Formula  System  Theory  Remark  ε_occ(H) − E_CBM, q = -1 [eV]
H_i in a-In-Ga-Sn-O (In:Ga:Sn = 1:1:1)  averaged over sites  HSE  a learned potential made the glass; probably too shallow; leaves out levels buried in the valence band, so may be too shallow  -1.85
H interstitial in amorphous In-Ge-O (In:Ge = 5:1)  averaged over sites  HISS  a learned potential made the glass; leaves out levels buried in the valence band, so may be too shallow  -2.54
H interstitial in amorphous In-W-O (In:W = 5:1)  local coordination 3 In, mean of 3 sites  HSE  a learned potential made the glass; probably too shallow; leaves out levels buried in the valence band  -2.58